First-principles data

Compound; System; Functional; Remark; Result
InGaZnO4 with an amorphous structure; Zn atom (bonded to 4 O at 1.92 to 2.02 Å), pristine, quenched model 4; HSE06 on r2SCAN geometries; "such values missed their lab check; a learned potential made the glass"; C_Q (e²qQ/h) of ⁶⁷Zn 18.9 MHz
amorphous In-Zn oxide (In:Zn = 5:1); Zn atom (bonded to 5 O at 2.03 to 2.16 Å), defect-free, quenched sample 2; HSE06 on r2SCAN geometries; "such values missed their lab check; a learned potential made the glass"; C_Q (e²qQ/h) of ⁶⁷Zn 22.2 MHz
non-crystalline In-Zn oxide of metal composition In:Zn = 1:3; "Zn atom (bonded to 4 O; 3.77 Å from the defect) at an O vacancy (charge +2; the missing O was bonded to 1 In and 3 Zn; nearest metals Zn at 1.7 Å, In at 2.0 Å, Zn at 2.6 Å, Zn at 3.1 Å and Zn at 3.2 Å)"; LAK on r2SCAN geometries; "such values missed their lab check; a learned potential made the glass"; C_Q (e²qQ/h) of ⁶⁷Zn 20.4 MHz
non-crystalline In-Zn oxide of metal composition In:Zn = 1:2; "Zn atom (with a share of the trapped electrons; neighbours O at 1.95, 2.03 and 2.06 Å; nearest metal In at 2.62 Å; 2.6 Å from the defect) at interstitial H (charge -1; as a hydroxyl; nearest metals Zn at 2.5 Å, Zn at 2.5 Å, Zn at 2.6 Å, Zn at 2.6 Å and In at 2.7 Å)"; r2SCAN; "such values missed their lab check; a learned potential made the glass; it may ionize in a larger cell; metals trap two of the electrons, and in HSE06 such forms are almost never as stable as charge +1"; "C_Q (e²qQ/h) of ⁶⁷Zn 17.8 MHz; EFG tensor asymmetry 0.84"
amorphous In-Ga-Zn-O (In:Ga:Zn = 1:1:4); "Zn atom (bonded to 5 O; 3.63 Å from the defect) at an O vacancy (charge +2; the missing O was bonded to 2 In, 1 Ga and 1 Zn; nearest metals In at 1.9 Å, Zn at 2.0 Å, Ga at 2.4 Å, In at 2.6 Å and Zn at 3.2 Å)"; r2SCAN; "such values missed their lab check; a learned potential made the glass"; "C_Q (e²qQ/h) of ⁶⁷Zn 22.8 MHz; EFG tensor asymmetry 0.67"
amorphous In-Ga-Zn-O (In:Ga:Zn = 3:1:2); Zn atom (bonded to 5 O at 1.89 to 2.40 Å), pristine, quenched model 2; r2SCAN; "such values missed their lab check; a learned potential made the glass"; "C_Q (e²qQ/h) of ⁶⁷Zn -26.9 MHz; EFG tensor asymmetry 0.37"
non-crystalline Ga-Zn oxide of metal composition Ga:Zn = 1:2; Zn atom (bonded to 4 O at 1.91 to 2.01 Å), pristine, quenched model 1; HSE06 on r2SCAN geometries; "such values missed their lab check; a learned potential made the glass"; C_Q (e²qQ/h) of ⁶⁷Zn 14.0 MHz
amorphous In-Ga-Zn oxide (In:Ga:Zn = 1:3:6); Zn atom (bonded to 4 O at 1.93 to 2.11 Å), defect-free, quenched sample 3; r2SCAN; "such values missed their lab check; a learned potential made the glass"; "C_Q (e²qQ/h) of ⁶⁷Zn 21.4 MHz; EFG tensor asymmetry 0.35"
amorphous In-Ga-Zn-O (In:Ga:Zn = 10:1:1); "Zn atom (neighbours O at 1.95, 2.01 and 2.03 Å; H at 1.61 Å; nearest metal Ga at 2.91 Å; 1.61 Å from the defect) at an O vacancy holding two H (charge 0; as two H on metals; the missing O was bonded to 2 In, 1 Ga and 1 Zn; nearest metals Ga at 2.2 Å, Zn at 2.2 Å, In at 2.2 Å, In at 2.3 Å and In at 3.6 Å)"; r2SCAN; "such values missed their lab check; a learned potential made the glass"; "C_Q (e²qQ/h) of ⁶⁷Zn -16.5 MHz; EFG tensor asymmetry 0.83"
amorphous In-Ga-Zn-O (In:Ga:Zn = 5:1:6); "Zn atom (neighbours O at 1.85, 1.96, 1.98 and 2.33 Å; nearest metal In at 2.70 Å; 2.7 Å from the defect) at an O vacancy (charge +2; the missing O was bonded to 3 In and 1 Zn; nearest metals In at 2.4 Å, In at 2.5 Å, Zn at 2.7 Å, In at 2.9 Å and Zn at 3.1 Å)"; LAK on r2SCAN geometries; "such values missed their lab check; a learned potential made the glass"; "C_Q (e²qQ/h) of ⁶⁷Zn 40.9 MHz; EFG tensor asymmetry 0.51"
non-crystalline In-Zn oxide of metal composition In:Zn = 1:5; Zn atom (bonded to 4 O at 1.92 to 2.13 Å) (the higher in coupling of 2 such), pristine, quenched model 2; r2SCAN; "such values missed their lab check; a learned potential made the glass"; "C_Q (e²qQ/h) of ⁶⁷Zn 28.5 MHz; EFG tensor asymmetry 0.32"
amorphous In-Ga-Zn-O (In:Ga:Zn = 4:2:3); "Zn atom (bonded to 4 O; to 5 O without the defect; 2.27 Å from the defect) at an O vacancy (charge 0; the missing O was bonded to 3 In and 1 Zn; nearest metals In at 1.9 Å, In at 2.2 Å, Zn at 2.3 Å, In at 2.3 Å and Zn at 3.2 Å)"; LAK on r2SCAN geometries; "such values missed their lab check; a learned potential made the glass; it may ionize in a larger cell"; C_Q (e²qQ/h) of ⁶⁷Zn -24.6 MHz
amorphous In-Ga-Zn-O (In:Ga:Zn = 1:1:2); "Zn atom (with a share of the trapped electrons; neighbours O at 1.93, 2.01 and 2.04 Å; nearest metal Zn at 2.47 Å; 2.51 Å from the defect) at interstitial H (charge -1; as a hydroxyl; nearest metals Ga at 2.3 Å, Zn at 2.4 Å, Zn at 2.5 Å, Ga at 2.6 Å and In at 2.8 Å)"; LAK on r2SCAN geometries; "such values missed their lab check; a learned potential made the glass; metals trap two of the electrons, and in HSE06 such forms are almost never as stable as charge +1; includes a lasting rearrangement of the glass; the sign means little, as η is near 1"; "C_Q (e²qQ/h) of ⁶⁷Zn -20.9 MHz; EFG tensor asymmetry 0.92"
amorphous In-Ga-Zn-O (In:Ga:Zn = 2:1:1); "Zn atom (bonded to 3 O; to 4 O without the defect; 2.43 Å from the defect) at an O vacancy (charge 0; the missing O was bonded to 2 In and 2 Zn; nearest metals Zn at 1.6 Å, In at 1.9 Å, In at 2.2 Å, Zn at 2.4 Å and In at 3.5 Å)"; LAK on r2SCAN geometries; "such values missed their lab check; a learned potential made the glass"; C_Q (e²qQ/h) of ⁶⁷Zn 57.4 MHz
non-crystalline Ga-Zn oxide of metal composition Ga:Zn = 5:1; "Zn atom (bonded to 4 O; to 5 O without the defect; 3.94 Å from the defect) at an O vacancy (charge 0; the missing O was bonded to 3 Ga; nearest metals Ga at 1.5 Å, Ga at 1.6 Å, Ga at 2.2 Å, Ga at 3.4 Å and Ga at 3.7 Å)"; HSE06 on r2SCAN geometries; "such values missed their lab check; a learned potential made the glass"; C_Q (e²qQ/h) of ⁶⁷Zn 15.7 MHz
amorphous In-Ga-Zn-O (In:Ga:Zn = 2:1:3); "Zn atom (bonded to 4 O; 3.37 Å from the defect) at an O vacancy (charge 0; the missing O was bonded to 2 In, 1 Ga and 1 Zn; nearest metals In at 1.9 Å, In at 2.2 Å, Ga at 2.4 Å, Zn at 3.0 Å and Zn at 3.4 Å)"; r2SCAN; "such values missed their lab check; a learned potential made the glass; includes a lasting rearrangement of the glass"; "C_Q (e²qQ/h) of ⁶⁷Zn 21.2 MHz; EFG tensor asymmetry 0.64"
non-crystalline Ga-Zn oxide of metal composition Ga:Zn = 1:5; Zn atom (bonded to 4 O at 1.93 to 2.06 Å) (the higher in coupling of 2 such), pristine, quenched model 1; r2SCAN; "such values missed their lab check; a learned potential made the glass"; "C_Q (e²qQ/h) of ⁶⁷Zn 20.8 MHz; EFG tensor asymmetry 0.65"
amorphous In-Ga-Zn-O (In:Ga:Zn = 3:1:1); "Zn atom (neighbours O at 1.89, 1.93, 2.05 and 2.19 Å; nearest metal In at 3.12 Å; 2.07 Å from the defect) at an O vacancy (charge +2; the missing O was bonded to 2 In, 1 Ga and 1 Zn; nearest metals Zn at 2.1 Å, In at 2.4 Å, Ga at 2.5 Å, In at 2.7 Å and Zn at 3.3 Å)"; HSE06 on r2SCAN geometries; "such values missed their lab check; a learned potential made the glass; includes a lasting rearrangement of the glass; the sign means little, as η is near 1"; "C_Q (e²qQ/h) of ⁶⁷Zn 40.9 MHz; EFG tensor asymmetry 0.91"
amorphous In-Ga-Zn oxide (In:Ga:Zn = 1:2:1); Zn atom (bonded to 4 O at 1.91 to 2.10 Å), defect-free, quenched sample 2; r2SCAN with semicore states; "such values missed their lab check; a learned potential made the glass"; C_Q (e²qQ/h) of ⁶⁷Zn 21.1 MHz
non-crystalline In-Zn oxide of metal composition In:Zn = 2:1; "Zn atom (bonded to 4 O; 3.71 Å from the defect) at an O vacancy holding one H (charge +1; as H on metal; the missing O was bonded to 4 In; nearest metals In at 2.1 Å, In at 2.2 Å, In at 2.6 Å, In at 3.0 Å and In at 3.5 Å)"; r2SCAN; "such values missed their lab check; a learned potential made the glass"; "C_Q (e²qQ/h) of ⁶⁷Zn -17.9 MHz; EFG tensor asymmetry 0.81"
amorphous In-Ga-Zn-O (In:Ga:Zn = 5:1:3); "Zn atom (bonded to 4 O; 3.60 Å from the defect) at interstitial H (charge +1; as a hydroxyl; nearest metals In at 2.5 Å, In at 2.5 Å, In at 3.0 Å, In at 3.0 Å and In at 3.0 Å)"; HSE06 on r2SCAN geometries; "such values missed their lab check; a learned potential made the glass"; C_Q (e²qQ/h) of ⁶⁷Zn -24.2 MHz
amorphous Ga-Zn oxide (Ga:Zn = 1:1); Zn atom (bonded to 4 O at 1.93 to 2.04 Å), defect-free, quenched sample 2; LAK on r2SCAN geometries; "such values missed their lab check; a learned potential made the glass"; C_Q (e²qQ/h) of ⁶⁷Zn 13.5 MHz